Computed values

[mBEEF] trigonal TlYGeBr₆ (space group P312), (112̄0) surface, film thickness 14.4 Å (remark: doubtful: it includes the strain energy of another functional's geometry): specific surface energy = 0.16 J m⁻²
[TM] rhombohedral Al₇Mg₂Ba₃ (space group R3̄m), Si-for-Al substitution (6-fold site), 1 of 28 replaced: density of states within about 0.4 eV of the Fermi energy = 0.447 states/eV per atom
[HSE06] monoclinic SnCd₂Cs₂Te₄ (space group C2/m), (010) surface, film thickness 9.3 Å: computed bandgap energy = 1.84 eV
[TASK] monoclinic LiKCsSb (space group P2₁/m): computed bandgap energy = 2.51 eV
[r2SCAN] monoclinic AuMnO₃ (space group P2₁/m), neutral Au self-interstitial, 30 atoms per supercell (remark: not the ground state): net μ_spin per cell = 25 μ_B, maximum spin magnetic moment on a single atom = 4.008 μ_B
[HSE06] tetragonal Ni₄Co₃Mo (space group I4/mmm), (100) surface, film thickness 3.5 Å (remark: doubtful): E_vac − EF = 4.34 eV
[HSEsol] trigonal ScY₂N₃ (space group P3̄m1): computed bandgap energy = 0.90 eV
[r²SCAN+D3(BJ)] monoclinic Bi₂Sb₄S₄Te₅ (space group Cm), two-dimensional structure, layer count 2: me* = 0.14 m0
[HISS] monoclinic SnCdGe₂O₆ (space group C2/c), (001) surface, film thickness 10.5 Å: computed bandgap energy = 3.16 eV
[WC] MgZrPdZn (space group F-43m), (110) surface, 18.3 Å film: E_vac − EF = 3.45 eV
[PBEsol] hexagonal Al₆Sr₅ (space group P6̄m2), neutral vacancy on the Sr sublattice (5-fold site), Al-rich limit, 33-atom supercell: formation energy = 1.77 eV
[r2SCAN] Cd3ZnS3Te (space group R3m) (remark: doubtful: it includes the strain energy of another functional's geometry): ΔHf = -0.72 eV per atom
[optB88-vdW] Rh₃ScY₂, (010) slab, t_film ≈ 14 Å, surface ∥ parent {110}_cubic, outermost Rh → Co (remark: doubtful): density of states within about 0.2 eV of the Fermi energy = 0.696 states/eV per atom
[PBEsol] tetragonal Zr₂Hf₃CN₄ (space group I4/mmm): softest optical mode frequency at q = 0 (negative if unstable) = 91.61 cm^-1
[PBEsol] A15 IrMo₃, Au-for-Mo substitution, 1 of 24 replaced: substitutional energy = 0.97 eV
[N12] tetragonal cadmium selenide (space group P4₂/mnm), (001) surface, film thickness 8.6 Å: electron affinity = 3.97 eV; vs experiment: CdSe (wurtzite, P63mc): electron affinity = 4.95 eV (300 K)